Calculated properties

[LAK on r2SCAN geometries] amorphous In-Ga-Zn-O (In:Ga:Zn = 4:2:3), Zn atom (bonded to 4 O; 3.22 Å from the defect) at an O vacancy holding one H (charge +1; as H on metal; the missing O was bonded to 3 In and 1 Zn; nearest metals In at 2.1 Å, In at 2.3 Å, Zn at 2.3 Å, In at 2.4 Å and Zn at 3.2 Å) (remark: such values missed their lab check; a learned potential made the glass): ⁶⁷Zn quadrupolar coupling constant C_Q = 14.6 MHz
[HSE06 ΔSCF on r2SCAN geometries] amorphous InGaZnO4, O atom (neighbours Zn at 2.09 Å (which has 5 O), Ga at 2.11 Å (5 O), In at 2.14 Å (5 O), In at 2.18 Å (5 O)), defect-free, quenched sample 2 (remark: not checked against measurements; a learned potential made the glass): O 1s core-level binding energy shift relative to the O average in the defect-free film = -0.37 eV
[r2SCAN on r2SCAN+rVV10 geometries] silicon-rich a-SiN:H ([H] = 13 at.%, cell composition Si₅₂N₅₆H₁₆), reaction Si-Si + H2O → Si-OH + H-Si of one molecule with one Si-Si bond, mean over 3 typical bonds (remark: barely checked against measurements; the glass is a bond-switching model; probably about 0.2 eV too low, to judge by coupled cluster on molecules; many such bonds gave no path; at some sites the attacked bond doesn't fully break): reaction barrier measured from the free molecule and the empty glass = 1.81 eV, Ea (from the molecule's lowest state next to the bond) = 1.54 eV
[r2SCAN-D4//ωB97X-D3(BJ)] gas-phase reaction e + TiOF → TiO + F⁺ + 2e (remark: not checked against measurements; an electronic state is unsure): Eth (thermochemical, 0 K) = 23.36 eV
[scalar-relativistic r2SCAN] isolated system of one neutral beryllium atom and one neutral zinc atom, lowest electronic state found: highest occupied molecular orbital energy at a separation of 0.1 Å = -6.41 eV, highest occupied molecular orbital energy at a separation of 0.125 Å = -6.42 eV, highest occupied molecular orbital energy at a separation of 0.15 Å = -6.50 eV, highest occupied molecular orbital energy at a separation of 0.2 Å = -6.66 eV, highest occupied molecular orbital energy at a separation of 0.25 Å = -6.55 eV, highest occupied molecular orbital energy at a separation of 0.3 Å = -6.53 eV
[GGA-PBEsol] cubic GaAs, H_As, charge +2, H relaxed off the site (remark: rough, as an atom is too loosely held to be harmonic): on-site force constant of H along the softest direction = 0.7 eV/Å², on-site IFC of H (intermediate axis) = 0.7 eV/Å², on-site force constant of H along the stiffest direction = 9.0 eV/Å²
[transition-state theory on HSE06-D3(BJ)//r2SCAN+rVV10] amorphous TiO₂ with 4.1 OH/nm², H2O adsorbed on a full inhibitor layer of ethanol (bound by EtOH + OH* → C2H5O* + H2O; 4.1 per nm²), 1.46 nm² cell (remark: r2SCAN+rVV10 missed its lab check on layers' densities and losses; one patch of a glass that a learned potential made): Arrhenius Ea for molecular desorption at 250 °C = 0.67 eV, log10 of the first-order rate constant for molecular desorption in s⁻¹ at 150 °C = 8.6, log10 of the first-order rate constant for molecular desorption in s⁻¹ at 250 °C = 10.2, log10 of the first-order rate constant for molecular desorption in s⁻¹ at 350 °C = 11.2, log10 of the first-order rate constant for molecular desorption in s⁻¹ at 450 °C = 12.0
[r2SCAN ΔSCF on r2SCAN+rVV10 geometries] hydroxyl-covered monoclinic HfO₂(1̄11) with OH densities of 2.3 nm⁻² (terminal) and 2.3 nm⁻² (bridging), F atom (bonded to C, and to Hf of the surface) of intact adsorbed hexafluorobutadiene, coverage 0.76 per nm² (remark: its lab check passed, but had no case like this; a bond of the surface opens): EB(F 1s) (adsorbate-free surface E_vac = 0, calibrated to one experimental line) = 693.54 eV
[optB88-vdW//rev-vdW-DF2] RhAl(210) surface (space group Pm3̄m), outer planes as cut: Al/Rh/Al/Rh at depths of 0.0/0.7/1.3/2.0 Å (remark: not checked against measurements): work function Φ = 4.3 eV
[HSE06 on r2SCAN geometries] amorphous In-Ga-Zn-O (In:Ga:Zn = 2:1:2), O atom (bonded to 2 In and 1 Ga; 3.44 Å from the defect) at an O vacancy holding one H (charge -1; as H on metal; the missing O was bonded to 3 In; nearest metals In at 2.1 Å, In at 2.1 Å, In at 2.2 Å, Ga at 3.3 Å and In at 3.3 Å) (remark: such values missed their lab check; a learned potential made the glass; metals trap two of the electrons, and in HSE06 such forms are almost never as stable as charge +1): ¹⁷O quadrupole coupling C_Q (eQV_zz/h) = 4.66 MHz
[CCSD(T)//ωB97X-D3(BJ)] electron-induced heterolytic cleavage TaOCl₂ → TaOCl⁺ + Cl⁻ in the gas phase (remark: not checked against measurements): Eth (thermochemical, 0 K) = 9.61 eV
[HSE06 hybrid DFT] an O vacancy near the interface of amorphous Al2O3 on bixbyite In2O3(001), 0.1 Å into the amorphous Al2O3 from interface 1, at a site bonded to 2 Al + 2 In (remark: one site in one model; one charge is only metastable; a nearby site is lower; a lower state of another sort isn't counted; includes a wider rearrangement of the stack; not converged with the cell's size; a lower structure may be missing; this method missed its lab check): position of the +2/+1 defect level above the bixbyite In₂O₃ valence band maximum = 2.82 eV, transition level below conduction band of bixbyite In2O3 (+2/+1) = -0.22 eV, (+2/+1) charge transition level above the a-Al₂O₃ VBM = 3.00 eV, (+2/+1) charge transition level below the CBM of amorphous Al₂O₃ = 2.44 eV, position of the +2/0 defect level above the bixbyite In₂O₃ valence band maximum = 2.67 eV, transition level below conduction band of bixbyite In2O3 (+2/0) = -0.06 eV
[r2SCAN-D4/SMD//B3LYP-D4] the aqueous cleavage of the Si-N bond of Si(NH2)2(OH)-NHSiH3 (a cluster model of silicon nitride) by acetic acid, 3 further explicit waters, etchant at 1 mol/L, associative path (remark: this method missed its lab check; probably overstates the barrier, as another protonated group would leave first; ωB97M-V's Si-N barriers are far below those from measured etch rates): effective activation Gibbs energy at 25 °C (maximum rise above the lowest preceding minimum, reactants included) = 58.3 kJ mol⁻¹, log10 of the Eyring rate constant per bond (s⁻¹) at 25 °C and 1 M etchant = 2.6
[r2SCAN+rVV10] bare ruthenium(0001), reaction Hf(NMe2)4 → C8H23HfN4* + H* (by C-H scission; Hf(NMe2)4 = tetrakis(dimethylamido)hafnium) at a full inhibitor layer of (dimethylamino)trimethylsilane (bound by SiMe3(NMe2) → SiC5H14N* + ½ H2; 1.9 per nm²), less one molecule per cell,, 1.57 nm² cell (remark: an unconfirmed saddle; the inhibitors move aside, over an unknown barrier): Bader atomic charge of the Ru atom taking part in the reaction, at the transition state = 0.05 e, Bader atomic charge of the C atom taking part in the reaction, at the transition state = 0.23 e, Bader atomic charge of the H atom taking part in the reaction, at the transition state = -0.04 e
[ωB97M-V//PBE0-D3(BJ)] gas-phase reaction Si(OtBu)4 → Si(OH)(OtBu)3 + Me2C=CH2 (remark: not checked against measurements): reaction enthalpy change, ΔH_rxn (298 K) = 70.5 kJ mol⁻¹, G(products) − G(reactants) at 298 K and 1 bar = 8 kJ mol⁻¹, G(products) − G(reactants) at 500 K and 1 bar = -37 kJ mol⁻¹, G(products) − G(reactants) at 700 K and 1 bar = -82 kJ mol⁻¹
[PBEsol ΔSCF on HSE06 geometries] SiO2 on Si3N4, Si atom (bonded to 1 N at 1.61 Å and 3 O at 1.62 to 1.83 Å; 1.7 Å from the defect's centre; 1.5 Å into the amorphous SiO2 from the interface) at an O vacancy (charge 0; 1.4 Å into the amorphous SiO2 from the interface) in a stack (remark: atoms' shifts narrowly missed their lab check; one small model of the interface; atoms move off their sites; the frozen core made Si's shifts 12% too large in test molecules): Si 2p CLS vs. the same atom with the defect absent = -0.43 eV, initial-state contribution to the Si 2p core-level shift relative to the same atom without the defect = -0.36 eV, final-state contribution to the Si 2p core-level shift relative to the same atom without the defect = -0.07 eV